Calculated properties

Crystal & Symmetry & System & Method & Remark & Result & observed \\
\hline
β-InSe & P63/mmc & Al substituting for In, 1 in 16 & r²SCAN+rVV10 & - & energy of substitution -0.3 eV & - \\
CsKSSe & P3m1 & - & r²SCAN & - & a 5.270 angstrom; lattice constant c 6.348 angstrom; theoretical density 3.078 g/cm^3; ⟨d$_{NN}$⟩ 2.848 angstrom; mean shortest distance from S to any other atom 2.277 angstrom & - \\
Sc3Pt3CuGe2 & P-62m & (10-10) surface, 5.7 Å film & HSE06 & - & calculated E$_{gap}$ 0.0 eV & - \\
Ca2LaN2 & R-3m & neutral Ca vacancy, 35-atom cell & HSE06+D3(BJ) & - & density of electronic states g(E) within roughly 0.4 eV on either side of the Fermi level 0.136 states/eV per atom & - \\
wurtzite MgTe & P63mc & As substituting for Mg, 1 in 18 & HSE06 & - & calculated largest energy gap near the Fermi level 1.257 eV; calculated ε(lowest unoccupied) − ε(highest occupied) 1.257 eV; total spin magnetic moment of the cell 1 μ_B; largest on-site spin moment 0.488 μ_B & undoped MgTe (β, wurtzite, P63mc): band gap 3.49 eV (direct) \\
CaAg2S2 & P-3m1 & Hg substituting for Ag, 1 in 18 & optB88-vdW & doubtful: the moment doesn't fit the electron count, so bands are partly filled on this k-mesh & total spin magnetic moment of the cell 0.892 μ_B; largest on-site spin moment 0.190 μ_B & - \\
monoclinic Ta$_{3}$Nb$_{3}$Ga$_{2}$N$_{2}$ (tantalum niobium gallium nitride) & Cm & - & PET-OMat-S (machine-learned potential) & - & bulk modulus K 195 GPa & - \\
orthorhombic Se$_{6}$TaTe$_{2}$W$_{3}$ & Pmm2 & Bi$_{Se}$ (site 1 of 3), 8.33% Bi-doped & r²SCAN & - & density of electronic states g(E) within roughly 0.4 eV on either side of the Fermi level 0.410 states/eV per atom & - \\